Computed values

Q: What does HSE give for RaCaScSbO6 [F-43m]?
A: The formation energy per atom is -2.69 eV/atom.

Task: estimate the MACE-MPA-0 (machine-learned potential) result for NiPt₂CoMn₂ [P4mm] (remark: not the ground state).
Answer: Voigt–Reuss–Hill shear modulus 71.14 GPa, modulus of elasticity (Hill average) 188.1 GPa, C11 255.7 GPa, C12 92.97 GPa, C13 167.0 GPa and C33 238.5 GPa

Q: What does GFN1-xTB (tight binding) give for In3BP4 [Amm2] (remark: without LO-TO splitting)?
A: The highest optical phonon frequency at Γ is 528 cm^-1.

Q: What does MACE-MPA-0 (machine-learned potential) give for Ni8N [Fm-3m] (+1.5% uniaxial strain along [001])?
A: The strain energy per atom is 1.223 meV atom⁻¹ and the σ (uniaxial, tension positive) is 2.554 GPa.